Computed values

crystal	symmetry	method	remark	mixing energy relative to Ba2SnTe3 and Sr2SnTe3 in the P-3m1 structure [meV atom⁻¹]
ordered Ba0.5Sr1.5SnTe3	Cm	HSE	doubtful: it includes the strain energy of another functional's geometry	2.701